Calculated properties

LaCuTa2O7Br (space group P4/mmm, tetragonal) by HSE06 → computed least direct gap 2.13 eV, computed band gap with spin-orbit coupling 2.12 eV